DFT results

Within HSE06, Mg$_2$ZnCdO$_4$ (space group No. 1) (P1 site ordering) (remark: doubtful: it includes the strain energy of another functional's geometry) is found to have a relative energy vs. C2/m ordering of 2.153 meV atom⁻¹. Within rev-vdW-DF2, CdClI (space group No. 8) (50% unlike-species pairs, Cm ordering) is found to have a relative energy vs. C2/m ordering of 30.90 meV atom⁻¹. Within r2SCAN, Y$_2$SnTe$_4$ (space group No. 2) (P$\bar{1}$ site ordering) is found to have a relative energy vs. C2/m ordering of 0.653 meV atom⁻¹. WSeTe (space group No. 1) was studied in rev-vdW-DF2 (remark: doubtful: two programs disagree under rev-vdW-DF2), where its relative energy vs. C2/m ordering equals 45.13 meV atom⁻¹. Within GFN1-xTB (tight binding), Pb$_3$HgTe$_4$ (space group No. 2) (P$\bar{1}$ site ordering) (remark: doubtful: a label or description may not fit the structure that was computed) is found to have a relative energy vs. C2/m ordering of 0.011 meV atom⁻¹. Within r2SCAN, PbSnTe$_2$ (space group No. 2) (P$\bar{1}$ site ordering) is found to have a relative energy vs. C2/m ordering of 0.788 meV atom⁻¹. Within HSE06, Ti$_3$B$_2$O (space group No. 15) (remark: doubtful: it includes the strain energy of another functional's geometry) is found to have a relative energy vs. C2/m ordering of -27.23 meV atom⁻¹. Within SG4, HfSnSe$_4$ (space group No. 2) (50% unlike-species pairs, P$\bar{1}$ ordering) (remark: doubtful: it includes the strain energy of another functional's geometry) is found to have a relative energy vs. C2/m ordering of -16.92 meV atom⁻¹. FePt$_3$Ni$_2$ (space group No. 1) (P1 site ordering) was studied in r²SCAN+rVV10 (remark: doubtful: it includes the strain energy of another functional's geometry), where its relative energy vs. C2/m ordering equals -17.89 meV atom⁻¹. Within SOGGA11, Ba$_2$OHI (space group No. 2) (43% unlike-species pairs, P$\bar{1}$ ordering) (remark: doubtful: it includes the strain energy of another functional's geometry) is found to have a relative energy vs. C2/m ordering of -25.65 meV atom⁻¹. PbMgSe2 (space group Cm) was studied in HSE06 (remark: doubtful: it includes the strain energy of another functional's geometry), where its relative energy vs. C2/m ordering equals -6.936 meV atom⁻¹. Hf$_2$ZrSnS$_8$ (space group No. 1) (Cm site ordering) was studied in rev-vdW-DF2, where its relative energy vs. C2/m ordering equals 2.473 meV atom⁻¹. Cu$_2$ZnSnO$_4$ (space group No. 2) (P$\bar{1}$ site ordering) was studied in r2SCAN, where its relative energy vs. C2/m ordering equals -2.095 meV atom⁻¹. Sc$_2$InGa$_2$N$_5$ (space group No. 2) (44% unlike-species pairs, P$\bar{1}$ ordering) was studied in PET-OMAD-S (machine-learned potential), where its relative energy vs. C2/m ordering equals -3.223 meV atom⁻¹. Au8Ag2InGa (space group C2/m) (Immm order) was studied in PET-MAD-S 1.6 (machine-learned potential), where its relative energy vs. C2/m ordering equals 0.396 meV atom⁻¹. Within PET-MAD-S 1.6 (machine-learned potential), IrSnTe$_4$ (space group No. 10) (67% unlike-species pairs, P2/m ordering) is found to have a relative energy vs. C2/m ordering of -6.739 meV atom⁻¹. Within WC, Ag$_2$BiGaSe$_4$ (space group No. 2) (P$\bar{1}$ site ordering) (remark: doubtful: it includes the strain energy of another functional's geometry) is found to have a relative energy vs. C2/m ordering of -9.142 meV atom⁻¹. MgY$_2$Zn$_2$Cd$_2$ (space group No. 2) (43% unlike-species pairs, P$\bar{1}$ ordering) was studied in r²SCAN+SOC (remark: doubtful: it includes the strain energy of another functional's geometry), where its relative energy vs. C2/m ordering equals 18.40 meV atom⁻¹. Within HSE06, Cd2Sn2HgTe5 (space group P-1) (P-1 order with 44% unlike pairs) (remark: doubtful: it includes the strain energy of another functional's geometry) is found to have a relative energy vs. C2/m ordering of -1.208 meV atom⁻¹. Within rev-vdW-DF2, ordered Sn$_{0.25}$Ge$_{0.75}$P (space group No. 166) is found to have a relative energy vs. C2/m ordering of 5.254 meV atom⁻¹. Within LDA, Li$_2$TaO$_3$ (space group No. 15) (remark: doubtful: it includes the strain energy of another functional's geometry) is found to have a relative energy vs. C2/m ordering of 4.481 meV atom⁻¹. Within SevenNet-l3i5 (machine-learned potential), ordered Sr$_{0.5}$Ca$_{0.5}$Se$_2$ (space group No. 65) is found to have a relative energy vs. C2/m ordering of -2.198 meV atom⁻¹. Within PET-OMat-S (machine-learned potential), ordered Hf$_{0.5}$Ti$_{0.5}$Se$_2$ (space group No. 5) (remark: doubtful: it includes the strain energy of another functional's geometry) is found to have a relative energy vs. C2/m ordering of 0.652 meV atom⁻¹. Within LDA, BaY$_2$Se$_3$ (space group No. 164) (P$\bar{3}$m1 site ordering) (remark: doubtful: it includes the strain energy of another functional's geometry) is found to have a relative energy vs. C2/m ordering of 21.81 meV atom⁻¹.